Computed values

Q: What does r2SCAN give for the recoil ejection of SiF(OH) from the surface of α-quartz SiO2(0001) with 9.7 geminal silanols per nm², then modified (added HF: 0.7 per nm²) (kick along the outward normal to the group SiF(OH) as a whole, which has 2 Si-O bonds to the surface and whose Si lies 3.17 Å below the highest atom, 1.44 nm² cell at 0 K)?
A: The mean length of its Si-O bonds to the surface (before the kick) is 1.60 Å, the Si-O bond length within the group (before the kick) is 1.62 Å, the Si-F bond length within the group (before the kick) is 1.59 Å, the O-H bond length within the group (before the kick) is 0.98 Å, the total Bader charge of the group (before the kick) is 1.62 e and the Bader charge of the kicked Si (before the kick) is 3.24 e.